Simulation summary

ordered In0.5Ga0.5S0.5Se0.5 (Pmn2_1, No. 31)
functional: HSE06@PBE
calculated min. direct gap: 2.304 eV

ordered Mo3As0.75P0.25 (Fm-3, No. 202)
functional: DFT-PBEsol
volume per atom: 14.6 A^3/atom

SrAg2SeTe (P3m1, No. 156), -3% (10-10) biaxial strain
functional: DFT-r2SCAN
strain energy Es: 11.69 meV/atom
mean in-plane stress σ∥ (positive = tensile): -2.320 GPa

KNiGaF6 (P312, No. 149), 120° spiral magnetic order
functional: HSEsol
remark: doubtful: the k-mesh, or the interpolation on it, may be too coarse
ΔE with respect to the FM-start solution: -0.459 meV per Ni atom

MnFe4Co2Pt (I4/mmm, No. 139)
functional: DFT-PBEsol
remark: doubtful
magnetocrystalline anisotropy energy (positive for an easy axis): 0.144 meV/atom
MCA energy density (+ easy axis, − easy plane): 1.949 MJ/m³

C5H5F3GaN (P2_1/c, No. 14)
functional: rVV10
mean distance between the F site and its first-shell neighbors: 1.808 Å

TiSn2S3Se3 (R3)
functional: PBEsol0
calculated band-gap energy: 1.42 eV

LaYBi2 (P4/mmm, No. 123)
functional: PBEsol+SOC
calculated band-gap energy: 0.00 eV

thortveitite-type Co2P2O7
functional: DFT-HSE06
calculated band-gap energy: 4.62 eV

Nb2PtNi (P2_1/m, No. 11)
functional: mBEEF
remark: doubtful: it includes the strain energy of another functional's geometry
formation energy per atom: -0.46 eV/atom

K2BaMnV2O8 (P-3m1, No. 164), -1% (11-20) biaxial strain
functional: DFT-r2SCAN
remark: doubtful
orientationally averaged effective hole mass (harmonic average): 8.626 m0

CoPt2Cu2 (P-3m1, No. 164), at the lattice parameters of CoNi2Cu2
functional: DFT-r2SCAN
density of states N(E) averaged over approximately EF ± 0.2 eV: 0.573 states/eV per atom
electron spin polarization in an energy window around EF: -53.65 %
largest single-site spin moment (m_max): 1.839 μB